tetragonal Co3La2P4Ru [P-4m2, No. 115]; DFT-r2SCAN; distance between the nearest cobalt and phosphorus atoms: 2.26 Å; distance between the nearest ruthenium and phosphorus atoms: 2.38 Å; distance between the nearest lanthanum and phosphorus atoms: 3.01 Å
CaMg2WO6 [R3]; DFT-r2SCAN; distance between the nearest tungsten and oxygen atoms: 1.89 Å; distance between the nearest magnesium and oxygen atoms: 1.98 Å; distance between the nearest calcium and oxygen atoms: 2.23 Å
GaV4N2S [P-6m2]; DFT-r2SCAN; distance between the nearest vanadium and nitrogen atoms: 2.03 Å; distance between the nearest vanadium and sulfur atoms: 2.47 Å; distance between the nearest gallium and vanadium atoms: 2.73 Å
triclinic Ag2Br8NpPb [P-1, No. 2]; r²SCAN+rVV10; distance between the nearest silver and bromine atoms: 2.60 Å; distance between the nearest neptunium and bromine atoms: 2.74 Å; distance between the nearest lead and bromine atoms: 2.98 Å
tetragonal CsLi2NbS4 [I-42m, No. 121]; r²SCAN+rVV10; distance between the nearest niobium and sulfur atoms: 2.28 Å; distance between the nearest lithium and sulfur atoms: 2.62 Å; distance between the nearest cesium and sulfur atoms: 3.31 Å
rhombohedral Li3O8PtRh3 [R-3m, No. 166]; DFT-r2SCAN; distance between the nearest platinum and oxygen atoms: 2.02 Å; distance between the nearest rhodium and oxygen atoms: 2.06 Å; distance between the nearest lithium and oxygen atoms: 2.18 Å
SbS2 [P21]; r²SCAN+rVV10; smallest sulfur–sulfur separation d_min: 2.06 Å; distance between the nearest antimony and sulfur atoms: 2.44 Å
monoclinic CrGdI6 [C2, No. 5]; r²SCAN+U+rVV10; distance between the nearest chromium and iodine atoms: 2.76 Å; distance between the nearest gadolinium and iodine atoms: 3.03 Å
triclinic Cl3H3NSc [P-1, No. 2]; r²SCAN+rVV10; distance between the nearest nitrogen and hydrogen atoms: 1.02 Å; distance between the nearest scandium and nitrogen atoms: 2.23 Å; distance between the nearest hydrogen and chlorine atoms: 2.33 Å; distance between the nearest scandium and chlorine atoms: 2.39 Å
Yb(OH)3 [R-3]; DFT-r2SCAN; distance between the nearest oxygen and hydrogen atoms: 0.98 Å; distance between the nearest ytterbium and oxygen atoms: 2.23 Å
monoclinic CmPO4 [P2_1/c, No. 14]; DFT-r2SCAN; distance between the nearest phosphorus and oxygen atoms: 1.53 Å; d_NN(Cm–O): 2.42 Å
cubic AlLi2Pd [F-43m, No. 216]; DFT-r2SCAN; distance between the nearest lithium and aluminum atoms: 2.63 Å; smallest lithium–lithium separation d_min: 2.63 Å; distance between the nearest lithium and palladium atoms: 2.63 Å
orthorhombic Al2Ni5 [Cccm, No. 66]; DFT-r2SCAN; smallest nickel–nickel separation d_min: 2.41 Å; distance between the nearest nickel and aluminum atoms: 2.43 Å
monoclinic Ca6Cu2Si7 [C2/m, No. 12]; DFT-r2SCAN; smallest silicon–silicon separation d_min: 2.39 Å; distance between the nearest copper and silicon atoms: 2.42 Å; distance between the nearest calcium and copper atoms: 3.02 Å; distance between the nearest calcium and silicon atoms: 3.02 Å
CH6O8P2Pu [P21/c]; r²SCAN+rVV10; distance between the nearest hydrogen and oxygen atoms: 0.97 Å; distance between the nearest hydrogen and carbon atoms: 1.09 Å; distance between the nearest phosphorus and oxygen atoms: 1.53 Å; distance between the nearest plutonium and oxygen atoms: 2.22 Å
Eu3Pd2 [R-3]; DFT-r2SCAN; smallest palladium–palladium separation d_min: 2.90 Å; distance between the nearest europium and palladium atoms: 2.99 Å